First-principles data

Task: estimate the HSE06 ΔSCF on r2SCAN geometries result for a defect pair of the H interstitial and a N-on-O substitution in zircon-type HfSiO4 (charge 0, atom: N with 1 H at 1.03 Å, 1 Si at 1.70 Å and 2 Hf at 2.17 to 2.29 Å, part of the defect) (remark: such values missed their lab check).
Answer: core-level N 1s binding-energy shift (relative to N on O's site at charge -1) 2.28 eV

Q: What does PBEsol ΔSCF on r2SCAN+rVV10 geometries give for an N atom (in C9H24HfN3; bonded to 2 C and Hf; one of 3 alike) of the adsorbed product of the step N-H* + Hf(NEtMe)4 → N-Hf(NEtMe)3* + HNEtMe on AlN(10-10), with one NH2 on each top Al and one H on each top N (coverage 1.08 per nm²) (remark: not checked against measurements; the product may have lower forms)?
A: The core-level N 1s binding-energy shift (relative to N bonded to 2 C and Hf in gaseous Hf(NEtMe)4) is -1.60 eV.

Task: estimate the r2SCAN ΔSCF on HSE06 geometries result for an N atom (bonded to 4 Si at 1.79 to 2.03 Å; 4.6 Å from the defect's centre; 3.0 Å into the amorphous Si3N4 from the interface) at an O vacancy (charge +2; 0.4 Å into the amorphous Si3N4 from the interface) in a stack of SiO2 on Si3N4 (remark: atoms' shifts narrowly missed their lab check; one small model of the interface).
Answer: core-level N 1s binding-energy shift (relative to the same atom without the defect) 1.91 eV

Q: What does HSE06 ΔSCF give for an N atom (bonded to 2 Si at 1.63 Å with an angle of 116°; 0.0 Å from the defect's centre; 3.8 Å into the amorphous Si4O5N2 from the interface) at an N dangling bond (backed by two Si) (charge -1; 3.8 Å into the amorphous Si4O5N2 from the interface) in a stack of Si4O5N2 on Si(001) (remark: atoms' shifts narrowly missed their lab check; one small model of the interface)?
A: The core-level N 1s binding-energy shift (relative to the same atom without the defect) is -3.49 eV.